Nb2CSb (P6_3/mmc, No. 194) (in the unit cell of Hf2CSb) was studied in PBEsol (remark: without LO-TO splitting), where its top zone-centre optical mode equals 571 1/cm.
Within PBEsol, LiPtIn2 (Fm-3m, No. 225) (remark: without LO-TO splitting) is found to have a top zone-centre optical mode of 305 1/cm.